Computed values

Compound  Case  Functional  Remark  Result
Tl-doped Ge (Fd-3m, 3.4×10²⁰ cm⁻³, 0.781 at.% substitutional Tl)  periodic arrangement of neutral dopant atoms, undoped bulk r2SCAN cell dimensions, without spin-orbit coupling, E_CBM evaluated at L  LAK on r²SCAN geometries  not checked against measurements  shift with doping of the lowest-lying state of the split conduction band minimum (CBM) 0.015 eV; spectral weight of the lowest level of the split conduction band edge 86 %; ΔE of the second-lowest split CBM level (doped minus undoped) 0.089 eV; spectral weight (split conduction band edge, 2nd-lowest level) 11 %
Ge (Fd-3m) with In on 0.463% of the Ge sites (2.0×10²⁰ cm⁻³)  periodic array of neutral dopants, at the undoped r2SCAN lattice, no spin-orbit coupling, conduction band edge taken at L  LAK on r²SCAN geometries  not checked against measurements  shift with doping of the lowest-lying state of the split conduction band minimum (CBM) 0.011 eV; spectral weight of the lowest level of the split conduction band edge 75 %; ΔE of the second-lowest split CBM level (doped minus undoped) 0.054 eV; spectral weight (split conduction band edge, 2nd-lowest level) 24 %
As-doped Ge (Fd-3m, 3.4×10²⁰ cm⁻³, 0.781 at.% substitutional As)  periodic arrangement of neutral dopant atoms, undoped bulk r2SCAN cell dimensions, without spin-orbit coupling, E_CBM evaluated at L  TASK on r²SCAN geometries  not checked against measurements  shift with doping of the lowest-lying state of the split conduction band minimum (CBM) -0.286 eV; spectral weight of the lowest level of the split conduction band edge 11 %; ΔE of the second-lowest split CBM level (doped minus undoped) -0.068 eV; spectral weight (split conduction band edge, 2nd-lowest level) 10 %; ΔE on doping (3rd-lowest sublevel of the split CB edge) -0.025 eV; spectral weight of the third-lowest level into which the conduction band edge splits 74 %
Si3Ge (P-4m2) with a substitutional Te concentration of 7.5×10²⁰/cm³ (6.25% of Ge lattice sites)  ordered alloy phase, periodic dopants in the neutral charge state, undoped r2SCAN lattice vectors, spin-orbit effects omitted  r2SCAN meta-GGA  not checked against measurements  shift with doping of the lowest-lying state of the split conduction band minimum (CBM) -0.314 eV; spectral weight of the lowest level of the split conduction band edge 81 %; ΔE of the second-lowest split CBM level (doped minus undoped) 0.236 eV; spectral weight (split conduction band edge, 2nd-lowest level) 14 %